HSE predicts that the (010) surface of Ba5Ru2O9(O2) (C2/c) (outermost layer Ba (out of Ba3Ru2), subsurface O, 4 O, Ba2Ru2 (out of Ba3Ru2) and 2 O, from the bulk band edges) has an ionization energy of 4.25 eV. HSE predicts that the (10-11) surface of 33R-SiC (R3m) (ending in SiC over SiC and SiC, from the bulk band edges) has an ionization energy of 6.33 eV. As measured, SiC (cubic, F-43m) has an ionisation energy of 7 eV (photoemission threshold). HSE predicts that the (001) surface of RbBF4 (Pnma) (outermost layer F, subsurface F and Rb, from the bulk band edges) has an ionization energy of 10.50 eV. r2SCAN+rVV10 predicts that the (001) surface of Ag2Al2Te3S (C2) (outermost layer Te, subsurface Al, from the bulk band edges) has an ionization energy of 5.61 eV. HSE gives the (112) surface of AgBiF4 (I4_1/amd) (outermost layer F, subsurface F and AgBi, from the bulk band edges) an ionization energy of 7.58 eV. HSE gives the (01-12) surface of α-AgGaO2 (R-3m) (outermost layer O, subsurface AgGa, from the bulk band edges) an ionization energy of 6.31 eV. r2SCAN+rVV10 gives the (0001) surface of Bi4In2S9 (P-3c1) (outermost layer Bi, subsurface 3 S and In, from the bulk band edges) an ionization energy of 4.73 eV. r²SCAN predicts that the (110) surface of BeP2O6 (C222_1) (outermost layer O, subsurface O, P, O and BePO, from the bulk band edges) has an ionization energy of 10.79 eV.